Calculated properties

YF3 (yttrium(III) fluoride) (Cmcm), electrons
functional: r2SCAN with spin–orbit coupling
highest power factor over relaxation time (300 K): 5.1 ×10¹⁰ W/(m K² s)
highest power factor over relaxation time (600 K): 16 ×10¹⁰ W/(m K² s)
highest power factor over relaxation time (900 K): 29 ×10¹⁰ W/(m K² s)